Calculated properties

amorphous H50N18Si17C15 at 1.943 g/cm³; r2SCAN+rVV10 (remark: a learned potential made the glass); modulus of elasticity: 90.7 GPa; average bond distance: 1.766 Å; formation energy relative to the pure elements: -0.431 eV atom⁻¹; p: 1.7 GPa
melt-quenched amorphous SiC7H2 (density 2.401 g/cm³); r2SCAN+rVV10 (remark: a learned potential made the glass); modulus of elasticity: 230 GPa; mean coordination: 3.45; average bond distance: 1.599 Å; formation energy relative to the pure elements: 0.360 eV atom⁻¹; p: 7.3 GPa
melt-quenched amorphous SiC (atomic ratio Si:C = 13:87, density 3.067 g/cm³); r2SCAN+rVV10 (remark: a learned potential made the glass); modulus of elasticity: 509 GPa; mean coordination: 3.77; average bond distance: 1.638 Å; formation energy relative to the pure elements: 0.602 eV atom⁻¹; p: 4.7 GPa
melt-quenched amorphous B0.478C0.076N0.446:H (8 at.% H, density 2.928 g/cm³); r2SCAN+rVV10 (remark: a learned potential made the glass); modulus of elasticity: 450 GPa; mean coordination: 3.62; average bond distance: 1.529 Å; formation energy relative to the pure elements: -0.660 eV atom⁻¹; p: 13 GPa
melt-quenched amorphous B0.234C0.628N0.138:H (6 at.% H, density 2.664 g/cm³); r2SCAN+rVV10 (remark: a learned potential made the glass); modulus of elasticity: 381 GPa; mean coordination: 3.44; average bond distance: 1.516 Å; formation energy relative to the pure elements: 0.213 eV atom⁻¹; p: 7.7 GPa
melt-quenched amorphous Si–N–O–H (62 at.% Si, 18 at.% N, 6 at.% O and 14 at.% H, density 2.112 g/cm³); r2SCAN+rVV10 (remark: a learned potential made the glass); modulus of elasticity: 88.9 GPa; mean coordination: 3.60; average bond distance: 2.099 Å; formation energy relative to the pure elements: -0.386 eV atom⁻¹; p: -2.0 GPa
melt-quenched amorphous Si–O–H (83 at.% Si, 9 at.% O and 8 at.% H, density 2.279 g/cm³); r2SCAN+rVV10 (remark: a learned potential made the glass); modulus of elasticity: 106 GPa; average bond distance: 2.284 Å; formation energy relative to the pure elements: -0.126 eV atom⁻¹; p: 0.40 GPa
amorphous H50Si18N17B15 at 2.153 g/cm³; r2SCAN+rVV10 (remark: a learned potential made the glass); modulus of elasticity: 113 GPa; average bond distance: 1.758 Å; formation energy relative to the pure elements: -0.234 eV atom⁻¹; p: 11 GPa
amorphous C54Si22N18O6 at 2.639 g/cm³; r2SCAN+rVV10 (remark: a learned potential made the glass); modulus of elasticity: 244 GPa; mean coordination: 3.26; average bond distance: 1.622 Å; formation energy relative to the pure elements: -0.204 eV atom⁻¹; p: -0.47 GPa
melt-quenched amorphous SiCN (atomic ratio Si:C:N = 20:65:15, density 3.011 g/cm³); r2SCAN+rVV10 (remark: a learned potential made the glass); modulus of elasticity: 355 GPa; mean coordination: 3.54; average bond distance: 1.641 Å; formation energy relative to the pure elements: 0.244 eV atom⁻¹; p: 6.8 GPa
melt-quenched amorphous SiN (atomic ratio Si:N = 73:27, density 2.700 g/cm³); r2SCAN+rVV10 (remark: a learned potential made the glass); modulus of elasticity: 160 GPa; mean coordination: 3.75; average bond distance: 2.090 Å; formation energy relative to the pure elements: -0.290 eV atom⁻¹; p: 2.2 GPa
melt-quenched amorphous Si0.308B0.346N0.346:H (48 at.% H, density 2.170 g/cm³); r2SCAN+rVV10 (remark: a learned potential made the glass); modulus of elasticity: 130 GPa; average bond distance: 1.714 Å; formation energy relative to the pure elements: -0.256 eV atom⁻¹; p: 12 GPa